Simulation summary

With LAK, we obtain for MnInF₃ (space group R3m) a largest spin moment on one atom of 4.629 μB. With PBE+U, we obtain for MnCrLi₄O₆ (space group C2/c) a largest spin moment on one atom of 3.100 μB.